At the hybrid DFT (HSE06) level, the Ti-vacancy pair (Ti_Si–V_C) in 4H-SiC [No. 186] (4H polytype, charge +1, spin 1/2, on the hexagonal site of C and the quasi-cubic site of Si, about Cs symmetry, nucleus: C with 4 Si at 1.86 to 1.89 Å, 3.64 Å from the atom with the most spin, mean of 2 alike) shows a ¹³C hyperfine tensor eigenvalue with the smallest absolute value of 7.88 MHz, a ¹³C hyperfine tensor eigenvalue with the second-largest absolute value of 8.11 MHz, a largest-magnitude principal value of the ¹³C hyperfine tensor of 15.8 MHz and a core-polarization contribution to the ¹³C isotropic hyperfine coupling constant of -2.32 MHz.

At the hybrid DFT (HSE06) level, the C-H pair (Cᵢ–Hᵢ) in diamond (C) (charge 0, spin 1/2, about Cs symmetry, nucleus: C with 4 C at 1.49 to 1.56 Å, 2.21 Å from the atom with the most spin, mean of 2 alike) shows a ¹³C hyperfine tensor eigenvalue with the smallest absolute value of 33.7 MHz, a ¹³C hyperfine tensor eigenvalue with the second-largest absolute value of 34.4 MHz, a largest-magnitude principal value of the ¹³C hyperfine tensor of 44.2 MHz and a core-polarization contribution to the ¹³C isotropic hyperfine coupling constant of -2.24 MHz.